Ca2Rh5GaSi2 in P4/mbm | r2SCAN | Fermi-level DOS projected onto Ca 3d orbitals (per eV per Ca atom) 0.11 | Fermi-level DOS projected onto Rh 4d orbitals (per eV per Rh atom) 0.30 | Fermi-level DOS projected onto Ga 4s orbitals (per eV per Ga atom) 0.009 | Fermi-level DOS projected onto Ga 4p orbitals (per eV per Ga atom) 0.20 | Fermi-level DOS projected onto Si 3p orbitals (per eV per Si atom) 0.18